{"compound": "YNi4Cu", "space_group": "F-43m", "method": "r2SCAN", "DOS near EF (about ±0.2 eV) [states/eV per atom]": 1.035}
{"compound": "normal spinel MgAl2O4", "system": "[111] axis strained by +2.4%, remaining dimensions unchanged", "method": "r2SCAN", "avg. NN distance rNN [Å]": 1.932, "minimum distance from Al to its nearest neighbors [Å]": 1.921, "longest Al–X distance (X = first-shell neighbor) [Å]": 1.937}
{"compound": "calcium magnesium bismuth nitride (CaMg3Bi2N6)", "space_group": "P1, triclinic", "method": "PET-OMat-S (machine-learned potential)", "Hill shear modulus [GPa]": 42.92, "polycrystalline Young's modulus (Hill) [GPa]": 111.6, "Voigt-Reuss-Hill Poisson ratio ν_VRH": 0.299, "polycrystalline longitudinal sound velocity [km s⁻¹]": 5.285, "polycrystalline transverse sound velocity [km s⁻¹]": 2.827, "elastic-constant Debye temperature TD [K]": 374.3}
{"compound": "NaMgAsO4", "space_group": "I-4", "method": "r2SCAN", "remark": "doubtful", "hole effective mass (harmonic mean over directions) [mₑ]": 6.056}